Al4PN2Sb in Pm
functional: HSE06
density of states within about 0.2 eV of the Fermi level: 0.097 states/eV per atom

Zr$_2$CoNi intermetallic in P2$_1$/m, biaxial ε$_∥$ = -0.5%, (001) plane
functional: HSE06
calculated band gap: 0.00 eV